r2SCAN with HSE06 band edges gives O on the Sb site in calcium copper antimonide CaCuSb (No. 194) (Δμ at the growth limit of lowest defect ΔH_f) an E_f(q = 0, E_F = E_VBM) of 2.84 eV, an E_f(q = -1, E_F = E_VBM) of 2.85 eV, an E_f(q = -2, E_F = E_VBM) of 2.87 eV and an E_f(q = -3, E_F = E_VBM) of 2.93 eV. r2SCAN with HSE06 band edges predicts that N on Se's site in AgCuGeSe3 (Cc) (site 4a at 0.37 0.07 0.63, in the growth that favours it most) has an E_f(q = 0, E_F = E_VBM) of 2.59 eV and an E_f(q = -1, E_F = E_VBM) of 2.75 eV.